1. As on Se's site in free-standing monolayer PdSe2 (pentagonal): r²SCAN+rVV10 most stable charge with Fermi level in mid gap 0.00 e